Formula; Space group; System; Theory; Remark; Result
TlAsSe2; P21/c; -; DFT-HSE06; -; computed electronic band gap 1.6 eV
TlPt2S3; P-3m1; -; DFT-HSE06; -; computed smallest direct band-gap energy Eg,dir 1.35 eV
Sc5SiSe5; C2/m; -; DFT-r2SCAN; -; magnetic moment 0.0 μ_B/atom
ordered Bi2Se0.5S2.5; R-3m; -; r²SCAN+rVV10; -; formation energy from the elements -0.4 eV atom⁻¹
PtC4O2N2H10Cl2; P-1; -; DFT-HSE06; -; computed electronic band gap 4.3 eV
KNaCl2; R-3m; -; DFT-r2SCAN; -; formation energy from the elements -2.1 eV atom⁻¹
Ba15AgSn8Te24; P1; -; HSEsol; the magnetic order is undecided; magnetic moment 0.0 μ_B/atom
Y3WB7; Cmcm; -; DFT-r2SCAN; -; "shear modulus G 157 GPa; Young's modulus (Y) 363 GPa"
Sc6Zr2N; P-3m1; (0001) facet; DFT-r2SCAN; -; surface energy 1.4 J m⁻²
ordered GaAs0.25P0.75; P-43m; -; DFT-r2SCAN; -; formation energy from the elements -0.5 eV atom⁻¹
MgSnBi2; I-42d; -; HSE06 with spin-orbit coupling; -; computed electronic band gap 0.0 eV
Y24Al7ReO48; P1; -; DFT-r2SCAN; -; "calculated density 5.16 g cm⁻³; decomposition energy (negative if stable) 58 meV atom⁻¹; cohesive energy 6.99 eV atom⁻¹"
CaCo3V4O12; P1; (11-1) facet; r²SCAN+U; -; ΔE_H* (anion site) -0.81 eV
Er2OsAl3; P63/mmc; -; DFT-r2SCAN; -; "calculated density 9.02 g cm⁻³; decomposition energy (negative if stable) -114 meV atom⁻¹; DOS at the Fermi level 0.53 per eV per atom"
Ti2Zn2In; Cmmm; -; r²SCAN+rVV10; -; formation energy from the elements -0.3 eV atom⁻¹
Ta2Nb5Ir; I4/mmm; -; DFT-r2SCAN; -; "calculated density 12.18 g cm⁻³; decomposition energy (negative if stable) 21 meV atom⁻¹; cohesive energy 7.14 eV atom⁻¹; DOS at the Fermi level 0.64 per eV per atom"